Computed values

GGA-PBEsol predicts that tetragonal AlZn4Au5 [P4/mmm] has a cell volume per atom of 15 A^3/atom.

HSE gives the neutral niobium vacancy in ferroelectric NbLiO3 [R3c] (40-atom cell, μ_i = μ_i(pure element)) (remark: doubtful: it includes the strain energy of another functional's geometry) a formation energy E_f of 18.7 eV.

HSE gives boron incorporated on the nitrogen sublattice in monoclinic Sc4NS [C2/m] (1 out of 6) an energy of substitution of 2.8 eV.

TM predicts that monoclinic Zn3Mg5 [C2/m] (remark: doubtful) has an average DOS within approximately ±0.4 eV of the Fermi level of 0.319 states/eV per atom.

GGA-PBEsol predicts that a (1 0 0)-oriented surface of tetragonal GaCo4Mn3 [I4/mmm] (4.0 Å slab) has a surface energy of 2.6 J/m2.

GGA-PBEsol predicts that cadmium incorporated on the aluminum sublattice (next to 8 Al and 4 W) in tetragonal Al8AgWTi2 [P4mm] (1 out of 16) has an energy of substitution of 0.7 eV.

GGA-PBEsol gives vanadium incorporated on the niobium sublattice in hexagonal Nb3S4 [P63/m] (1 out of 12) an average DOS within approximately ±0.4 eV of the Fermi level of 0.418 states/eV per atom.

GGA-PBEsol predicts that a (1 1 0)-oriented surface of tetragonal Ni2Fe [I4/mmm] (7.0 Å slab) has a calculated band gap E_g of 0.0 eV.

r²SCAN gives orthorhombic SnMo5 [Cmmm] an enthalpy of formation of 0.2 eV/atom.

r²SCAN gives orthorhombic W3B [Cmcm] an average DOS within approximately ±0.4 eV of the Fermi level of 0.496 states/eV per atom.

MS1 gives rhombohedral CuLuO2 [R-3m] a calculated band gap E_g of 2.6 eV.

vdW-DF-C09 gives Mg substituting for Ir in A15 Ti3Ir [Pm-3n] (25% Mg) an average DOS within approximately ±0.4 eV of the Fermi level of 1.405 states/eV per atom.

r²SCAN gives zirconium incorporated on the indium sublattice (site 2 of 2) in VInO4-I (1 out of 4) a net spin magnetization integrated over the cell of 1 μB and a highest spin moment of any atom of 0.364 μB.

HSE predicts that a (11-20)-oriented surface of rhombohedral ZnCuPt2Sc4 [R-3m] (6.9 Å slab) has an average DOS within approximately ±0.2 eV of the Fermi level of 0.592 states/eV per atom.

GGA-PBEsol gives a (110) film of Y5RuCu4 (about 7 Å thick, with Ag for the outermost Cu) a work function Φ of 3.6 eV.

HISS gives indium incorporated on the germanium sublattice (site 1 of 3) in orthorhombic MnCu3La2Ge4 [C222] (1 out of 12) an average DOS within approximately ±0.4 eV of the Fermi level of 0.220 states/eV per atom, a spin polarization P close to the Fermi level of 18.45 % and a highest spin moment of any atom of 4.334 μB.

r²SCAN gives the neutral gallium vacancy in B2 GaRh (32-atom simulation cell) an average DOS within approximately ±0.4 eV of the Fermi level of 0.226 states/eV per atom.

PBEsol+D3(BJ) gives the (0001) surface of Mg3BN3 [P63/m] (11.2 Å film) (remark: doubtful: it includes the strain energy of another functional's geometry) a surface energy of 1.3 J/m2.

r²SCAN gives platinum incorporated on the nickel sublattice in shandite-type In2Ni3Se2 (1 out of 12) an average DOS within approximately ±0.4 eV of the Fermi level of 0.477 states/eV per atom.

r²SCAN predicts that B2CS [I-42d] has a median optical transition energy of 7.724 eV.

MACE-MPA-0 (machine-learned potential) predicts that the neutral zinc vacancy (site 1 of 2) in hexagonal Zn3Pd5Sr4 [P-6m2] (36-atom cell, μ_i = μ_i(pure element)) has a formation energy E_f of 1.0 eV.

r²SCAN predicts that gold incorporated on the silver sublattice in trigonal Ag3Ca3As2Sb [P31m] (1 out of 18) has an a of 7.320 Å, a cell parameter along the c axis of 4.350 Å, an average distance from the dopant site to its 12 nearest neighbors of 3.176 Å and a ΔV/V (per-atom volumes) of -0.095 %.

SevenNet-l3i5 (machine-learned potential) gives the neutral selenium vacancy (site 2 of 2) in monoclinic GaY4TeSe2 [P2/m] (32-atom cell, μ_i = μ_i(pure element)) a formation energy E_f of 4.0 eV.

HSE12s gives a (1 0 0)-oriented surface of tetragonal RuNb7 [I4/mmm] (9.1 Å slab) (remark: doubtful: it includes the strain energy of another functional's geometry) a surface energy of 2.5 J/m2.